DFT results

ZrTaMo2 (space group Fm-3m) | r2SCAN | B_0 196 GPa
CsRbSn2O3 (space group C2) | PBEsol | mean atomic volume 24.2 A^3/atom
Sn5SSe2Te2 (space group R3m), lattice parameters set to Ge5SSe2Te2 values | HSE06 | N(E) within ~0.2 eV of E_F 0.109 states/eV per atom
SrNbO3 (space group P4/mbm) | SevenNet-0 (machine-learned potential) | energy relative to the I4/mcm phase 1.11 meV/atom
Zr4Se7S (space group Cm) | HSE06+D3(BJ) | formation enthalpy -1.57 eV per atom
MgCd2ZnTe4 (space group R3m) | PBEsol | formation enthalpy -0.48 eV per atom
KCs2P (space group Fm-3m) | PBEsol (remark: doubtful) | average ε_∞ 7.524 | n_avg (long-wavelength limit, mean over directions) 2.743
Cd5Se3Te2 (space group C2/m) | r2SCAN | Cd-site bond length averaged over the 6 nearest neighbours 2.931 Å
Ta3NbW2Ru2 (space group Pmm2) | PBEsol | mean atomic volume 16.0 A^3/atom
Al2NP (space group Pmm2) | MACE-MPA-0 (machine-learned potential) | formation enthalpy -0.84 eV per atom
CuCd2InSe4 (space group Cm), +1% equibiaxial strain in (010) | r2SCAN (remark: without LO-TO splitting) | top zone-centre optical mode 202 cm⁻¹
Pb2SnSTeSe (space group C2) | PBEsol (remark: doubtful: it relaxed to a cell whose proportions differ from the given one's by over 8%) | mean atomic volume 28.5 A^3/atom